Computed values

Within HSE06 hybrid DFT, orthorhombic Ga2 Se2 Sr1 Te2 in Cccm, No. 66 is found to have a frequency of the lowest Γ-point optical mode (negative values denote imaginary frequencies) of 35.59 cm^-1.

Ag2CdGeTe2Se2 in C2 (-1.5% biaxial strain in the (100) plane) was studied in r2SCAN meta-GGA, where its lattice constant a equals 13.96 Å, its b lattice parameter equals 6.042 Å, its lattice parameter c equals 6.015 Å, its D_calc equals 5.849 g/cm³, its nearest-neighbor distance averaged over all atoms equals 2.543 Å and its shortest Ag nearest-neighbour distance equals 2.629 Å.

tetragonal Al4 Ga2 La1 Zn1 in P4/mmm, No. 123 was studied in DFT (PBEsol), where its formation enthalpy equals -0.30 eV atom⁻¹.

Within r2SCAN meta-GGA, monoclinic Ag3 Al1 In2 Te6 in C2, No. 5 is found to have a harmonic average of the effective mass of holes over crystal directions of 0.178 m_0.